Calculated properties

| crystal | space group | system | method | remark | result |
|---|---|---|---|---|---|
| tetragonal SiS2 | I-42d | Rh_Si defect, 1 in every 8 substituted | GGA-PBEsol | - | total spin magnetic moment of the cell 0.999 Bohr magnetons; largest local spin magnetic moment μ_spin 0.396 Bohr magnetons |
| RbK2LaBr6 | R3 | neutral K interstitial, 40-atom cell | GGA-PBEsol | doubtful: the moment doesn't fit the electron count, so bands are partly filled on this k-mesh | total spin magnetic moment of the cell 0.750 Bohr magnetons; largest local spin magnetic moment μ_spin 0.202 Bohr magnetons |
| In7P4As2Sb | Cm | neutral In_P defect (site 4 of 4), calculated in a cell of 42 atoms | DFT-LDA | doubtful | total spin magnetic moment of the cell 0.000 Bohr magnetons |
| POF | P21 | neutral V_F defect, calculated in a cell of 36 atoms | r2SCAN+D4 | - | total spin magnetic moment of the cell 1 Bohr magnetons; largest local spin magnetic moment μ_spin 0.200 Bohr magnetons |
| In6GaP4As3 | Cm | neutral As-on-In antisite (site 5 of 6), 42-atom cell | DFT-LDA | - | total spin magnetic moment of the cell 0.099 Bohr magnetons; largest local spin magnetic moment μ_spin 0.029 Bohr magnetons |
| SnCl2 | C2/m | neutral Cu interstitial, 27-atom cell | r2SCAN+rVV10 | - | total spin magnetic moment of the cell 1 Bohr magnetons; largest local spin magnetic moment μ_spin 0.216 Bohr magnetons |
| TiZrGe2O8 | Cm | neutral H_i defect, calculated in a cell of 36 atoms | vdW-DF-cx | doubtful: the moment doesn't fit the electron count, so bands are partly filled on this k-mesh | total spin magnetic moment of the cell 0.779 Bohr magnetons; largest local spin magnetic moment μ_spin 0.574 Bohr magnetons |
| VMo3S6Se2 | P-6m2 | Bi_Mo defect (site 2 of 2), 1 in every 9 substituted | TASK | doubtful: the moment doesn't fit the electron count, so bands are partly filled on this k-mesh | total spin magnetic moment of the cell 3.398 Bohr magnetons; largest local spin magnetic moment μ_spin 1.266 Bohr magnetons |
| FeNaCs2Br6 | I4/mmm | Ra_Cs defect, 1 in every 6 substituted | r2SCAN50 | not the ground state | total spin magnetic moment of the cell 14 Bohr magnetons; largest local spin magnetic moment μ_spin 4.270 Bohr magnetons |
| chalcopyrite AlCuSe2 | - | Ta_Cu defect, 1 in every 8 substituted | GGA-PBEsol | - | total spin magnetic moment of the cell 3.926 Bohr magnetons; largest local spin magnetic moment μ_spin 1.600 Bohr magnetons |
| L12 Pt3V | - | Y_V defect, 1 in every 8 substituted | r2SCAN meta-GGA | doubtful | total spin magnetic moment of the cell 8.628 Bohr magnetons |
| TeSe2 | - | P_Se defect in a sheet, 1 in every 24 substituted | r2SCAN meta-GGA | - | total spin magnetic moment of the cell 1 Bohr magnetons; largest local spin magnetic moment μ_spin 0.064 Bohr magnetons |